First-principles data

According to r2SCAN+rVV10, a short-circuited metal-ferroelectric-metal capacitor of P4mm PbTiO₃(001) with SrO-terminated SrRuO₃(001) as the metal (13 cation planes thick, ending in TiO2, cubic perovskite SrRuO3 strained to fit the film, abrupt single-domain model, polarity named as it started, planes counted from the interface that the polarization points away from) (remark: not checked against measurements; the film lost most of its polarization as it relaxed) has an avg. cation Bader charge, cation plane no. 1 of 2.32 e, an avg. cation Bader charge, cation plane no. 2 of 1.44 e, an avg. cation Bader charge, cation plane no. 3 of 2.33 e, an avg. cation Bader charge, cation plane no. 4 of 1.44 e, an avg. cation Bader charge, cation plane no. 5 of 2.33 e and an avg. cation Bader charge, cation plane no. 6 of 1.44 e.
At the r2SCAN+rVV10 level, a tetragonal P4mm PbTiO₃(001) ferroelectric capacitor with Pt(001) electrodes under short-circuit boundary conditions (17 cation planes thick, ending in TiO2, at -2% biaxial strain, fcc Pt strained to fit the film, abrupt single-domain model, planes counted from the interface that the polarization points away from) (remark: not checked against measurements) shows an avg. cation Bader charge, cation plane no. 1 of 2.24 e, an avg. cation Bader charge, cation plane no. 2 of 1.43 e, an avg. cation Bader charge, cation plane no. 3 of 2.27 e, an avg. cation Bader charge, cation plane no. 4 of 1.42 e, an avg. cation Bader charge, cation plane no. 5 of 2.27 e and an avg. cation Bader charge, cation plane no. 6 of 1.42 e.